DFT results

## lead zirconate titanate 50/50 (space group #99), +2% [100] uniaxial strain
DFT (PBE) results
total energy per atom referenced to zero strain: 1.851 meV atom⁻¹
longitudinal stress in uniaxial tension (+) or compression (−): 2.062 GPa

## Ag2 Ir1 Ni1 (space group #25), at 12 gigapascals
DFT (PBEsol) results
V/N: 13.6 Å^3/atom

## B2 NiSi (space group Pm-3m)
DFT (PBE) results
ρ: 6.314 g/cm3
mean NN distance: 2.457 angstrom
a-axis lattice constant: 2.837 angstrom
minimum nearest-neighbour distance for Ni: 2.457 angstrom
measured: NiSi (Pnma): density = 5.927 g/cm³ (X-ray)

## As2 In7 N2 P3 (space group #8), biaxially strained by -1% in the (010) plane
GFN1-xTB (tight binding) results
V/N: 23.2 Å^3/atom